Simulation summary

[HSE06] V2Pt2S6TeSe [Cm, no. 8], lattice parameters set to Nb2Pt2S6TeSe values: calculated band-gap energy = 0.00 eV
[HSE03] CoNi5 [P4/mmm]: calculated band-gap energy = 0.00 eV
[LAK] SrAuAl2Ge (strontium gold aluminum germanide) [I4mm, no. 107], at 0.5 GPa: calculated band-gap energy = 0.00 eV
[HSE06] Si9C7 [P3m1, no. 156], at 2 GPa: calculated band-gap energy = 0.00 eV